crystal, system, theory, remark, Q_Bader of O (ground state) [e], "net Bader charge of the core-ionized oxygen atom, core-hole charge included [e]", "screening electrons gained by the adsorbate with the core hole (Bader count, which overstates charge transfer)"
α-cristobalite SiO2(101) with 2.4 OSiMe3 and 2.4 OH per nm², "O atom (in a molecule with no bond to the surface; bonded to C; accepting an H bond from O) of intact adsorbed acetic acid, coverage 0.61 per nm²", r2SCAN on r2SCAN+rVV10 geometries, "one of several forms of this termination; at best metastable, as a reacted form is lower", -1.23, -0.70, 0.10